r²SCAN on HSE06 geometries gives a substitutional Ta impurity at the Hf site adjacent to a substitutional Y impurity at the Hf site (TaHf–YHf) in ferroelectric orthorhombic HfO2 (charge -1, spin 1/2, about C1 symmetry, nucleus: Hf with 7 O at 1.99 to 2.25 Å, 3.93 Å from the atom with the most spin) (remark: hardly checked against measurements for such a metal; the electron may be partly the host's own; the isotropic part lacks core polarization) a Hf-177 isotropic HFCC of 7.89 MHz and a ¹⁷⁷Hf anisotropic hyperfine parameter b (A∥ = a + 2b) of 0.48 MHz.